Calculated properties

DFT (r2SCAN) predicts that Sn(SeO3)2 (space group Pa-3, #205) has an energy separation ΔE to the next valence band of 0.00 eV. DFT (r2SCAN) gives LiHF2 (space group R-3m, #166) an energy separation ΔE to the next valence band of 0.00 eV. DFT (r2SCAN) predicts that PmO(OH) (space group P21/m, #11) has an energy separation ΔE to the next valence band of 0.32 eV. r2SCAN+rVV10 predicts that AlSn4Sb5 (space group R3m, #160) has an energy separation ΔE to the next valence band of 0.10 eV. r2SCAN+rVV10 predicts that Rb2PbZn2S4 (space group C2/m, #12) has an energy separation ΔE to the next valence band of 0.88 eV. r2SCAN+rVV10 predicts that RbHoSiSe4 (space group P21/m, #11) has an energy separation ΔE to the next valence band of 0.29 eV. DFT (r2SCAN) gives tetragonal SrTiO3 an energy separation ΔE to the next valence band of 0.00 eV. r2SCAN+rVV10 gives La2Se3 (space group P-3m1, #164) an energy separation ΔE to the next valence band of 0.60 eV. r2SCAN+rVV10 predicts that Ba3SeS2 (space group Immm) has an energy separation ΔE to the next valence band of 0.00 eV. r2SCAN+rVV10 predicts that RaTe2 (space group C2/c, #15) has an energy separation ΔE to the next valence band of 0.18 eV. DFT (r2SCAN) predicts that Ba3CeRe2N8 (space group P-3m1, #164) has an energy separation ΔE to the next valence band of 0.22 eV. r2SCAN+rVV10 predicts that C11H9NO2 (space group P-1, #2) has an energy separation ΔE to the next valence band of 0.01 eV. r2SCAN+rVV10 gives RbGaCl4 (space group Pnma, #62) an energy separation ΔE to the next valence band of 0.00 eV. r2SCAN+rVV10 predicts that C6H5N3O4 (space group P-1, #2) has an energy separation ΔE to the next valence band of 0.07 eV. DFT (r2SCAN) gives InVO4 (space group I41/amd, #141) an energy separation ΔE to the next valence band of 0.19 eV. r2SCAN+rVV10 predicts that NH4F·NH3 (space group Pca21, #29) has an energy separation ΔE to the next valence band of 0.00 eV.